A random distribution of Si on the Co sublattice of CoSi (space group P2<sub>1</sub>3) (concentration 24% on the cobalt sublattice, 12.0 per 100 sites overall) was studied in DFT-PBEsol (remark: the lattice partly rebuilt itself on relaxing; a cell changed shape, which a film might not allow; not fully relaxed), where its typical nearest-neighbour Co–Co separation equals 2.64 Å, its typical shortest Co–Si distance for each Co atom equals 2.26 Å and its typical nearest-neighbour Si–Si separation equals 2.47 Å. Within DFT-PBEsol, amorphous Co<sub>20</sub>Al<sub>80</sub> (a-Co<sub>20</sub>Al<sub>80</sub>) (melt-and-quench method) (remark: a learned potential made the glass) is found to have a typical distance from each Co atom to its closest Co neighbor of 3.05 Å, a typical Co→Al NN distance of 2.34 Å and a typical distance from each Al atom to its closest Al neighbor of 2.64 Å. Within DFT-PBEsol, a random distribution of Al on the Co sublattice of AlCo (space group Pm-3m) (concentration 6% on the cobalt sublattice, 2.8 per 100 sites overall) is found to have a typical nearest-neighbour Co–Co separation of 2.82 Å, a typical shortest Co–Al distance for each Co atom of 2.43 Å and a typical nearest-neighbour Al–Al separation of 2.76 Å.